Within PBEsol, a substitutional vanadium impurity at the niobium site (site 3 of 3) in HfNb3CN2 in C2 (1-in-15 replacement) is found to have a D(E) averaged from about 0.4 eV below to about 0.4 eV above E_F of 0.415 states/eV per atom.
Ta10Ge5Si in I422 was studied in HSE06, where its compression modulus equals 221 GPa.
a (1 1 0)-oriented VNi2Ga surface in P4/mmm (d_slab = 5.6 Å) was studied in LDA, where its D(E) averaged from about 0.2 eV below to about 0.2 eV above E_F equals 0.978 states/eV per atom.
A neutral tin vacancy in AgAu3Sn in C2/c (30 atoms per supercell, pure elements as reference) was studied in r2SCAN (remark: doubtful: this method may have relaxed the cell to another structure than the given one), where its E_f equals 0.77 eV.
The (110) surface of Ti3TaRu2 in P4/mmm (8.6 Å film) was studied in SOGGA, where its electron work function equals 4.40 eV.
A neutral C vacancy (next to 1 Nb, 1 Ta and 4 Ti) in Ti2TaNbC4 in I4/mmm (32-atom cell) was studied in HSE06, where its D(E) averaged from about 0.4 eV below to about 0.4 eV above E_F equals 0.254 states/eV per atom.
Within r²SCAN+D3(BJ), Na2Li2V4Se5S3 in Cm (remark: doubtful: it includes the strain energy of another functional's geometry) is found to have a mixing energy relative to NaLiV2S4 and NaLiV2Se4 in the P-3m1 structure of 12.86 meV/atom.
A sheet of InGa2Te3 in C2/m (2 layers) was studied in OFR2, where its calculated electronic band gap equals 1.41 eV.
Within PBEsol, Zn substituting for Hg (site 2 of 3) in CdHgSeTe in P1 (1 in 9) is found to have a calculated energy of the lowest unoccupied state relative to the highest occupied state of 0.000 eV.
Within HSE06, Sr2BiSbO2S3 in Cm is found to have a calculated electronic band gap of 1.88 eV.
Within r2SCAN, a (11-20)-oriented K2Pb2AsSb surface in P3m1 (d_slab = 4.4 Å) is found to have an electron affinity χ of 1.82 eV.
Within PBEsol, Ge substituting for C in RuCo2AlC in P4/mmm (25% Ge) is found to have a D(E) averaged from about 0.4 eV below to about 0.4 eV above E_F of 0.823 states/eV per atom, a degree of spin polarisation around E_F of -16.62 %, a net spin magnetization integrated over the cell of 3.599 μ_B and a highest spin magnetic moment among all atomic sites of 0.720 μ_B.